Calculated properties

[r²SCAN+rVV10] (111) surface of germanium with one F atop every top-layer Ge atom, etch step (*Ge)2GeF2 + HCl(g) → (*Ge)GeClF2 + *GeH (HCl breaking the Ge-Ge back bond; once the site has reacted with 1 F2), A = 1.25 nm² per surface cell (remark: an adsorbed atom starts beneath the surface): ZPE correction to E_ads before reaction = 0.05 eV